Calculated properties

formula	functional	remark	static dielectric constant
a-Hf0.77Al0.23O0.884N0.667	r2SCAN meta-GGA	a learned potential made the glass	21.8
amorphous 54SiO2·29ZnO·17GeO2	r2SCAN meta-GGA	a learned potential made the glass	5.63
amorphous 50In2O3·33.3WO3·9.2Ga2O3·7.5Al2O3	r2SCAN meta-GGA	a learned potential made the glass	14.7
amorphous 39.9In2O3·35HfO2·25.2ZnO	r2SCAN meta-GGA	a learned potential made the glass	16.6
a-Al0.37Si0.34Zr0.15B0.14O1.004N0.494	r2SCAN meta-GGA	a learned potential made the glass	8.79
amorphous Si77Al18Y5 oxynitride with 46% N	r2SCAN meta-GGA	a learned potential made the glass	7.47
a-Al0.6Hf0.4O1.174N0.351	r2SCAN meta-GGA	a learned potential made the glass	13.3
amorphous 56.6SrO·20.5Al2O3·22.9HfO2	r2SCAN meta-GGA	a learned potential made the glass	12.8
a-Al0.35Si0.26Mg0.23B0.16O0.65N0.577	r2SCAN meta-GGA	a learned potential made the glass	8.14
amorphous 65.5SiO2·9.9Al2O3·17.5ZnO·7Na2O	r2SCAN meta-GGA	a learned potential made the glass	5.85
amorphous 29.9Ta2O5·46.8HfO2·23.4ZrO2	r2SCAN meta-GGA	a learned potential made the glass	22.2
amorphous 35.1In2O3·33.8ZnO·17.6ZrO2·13.5SnO2	r2SCAN meta-GGA	a learned potential made the glass	16.8
a-Al0.55La0.45O1.036N0.309	r2SCAN meta-GGA	a learned potential made the glass	18.8
amorphous 90HfO2·10TiO2	r2SCAN meta-GGA	a learned potential made the glass	20.4
amorphous 38Al2O3·54SiO2·8K2O	r2SCAN meta-GGA	a learned potential made the glass	5.77
amorphous 64.7SiO2·19.8Al2O3·15.6CaO	r2SCAN meta-GGA	a learned potential made the glass	5.76